compound & space group & functional & remark & formation energy [eV per atom] \\
\hline
InGaAlSb3 & Imm2 & PBEsol+D3(BJ) & doubtful: it includes the strain energy of another functional's geometry & -0.02 \\
ZrWO5 & Pmm2 & DFT (r2SCAN) & doubtful: it includes the strain energy of another functional's geometry & -2.73 \\
SrZrPt4 & F-43m & PET-OMat-S (machine-learned potential) & - & -0.71 \\
BaZr3O6 & R32 & DFT (PBEsol) & - & -2.99 \\
CsCuF2 & R-3m & revPBE & - & -1.75 \\
YAl2Si2 & P-3m1 & DFT (PBE) & - & -0.40 \\
SrPbZrOsO6 & I-4 & MACE-MPA-0 (machine-learned potential) & - & -2.25 \\
Rb4NiBi2 & C2221 & DFT (PBE) & - & -0.15 \\
MgZn4O5 & R3m & DFT-LDA & doubtful: it includes the strain energy of another functional's geometry & -1.85 \\
BaCrSb2 & I4/mmm & DFT (r2SCAN) & doubtful: it includes the strain energy of another functional's geometry & -0.62 \\
CdZnTe2 & R3m & DFT (PBEsol) & - & -0.37 \\
CCTO (CaCu3Ti4O12) & - & DFT (PBE) & - & -2.31 \\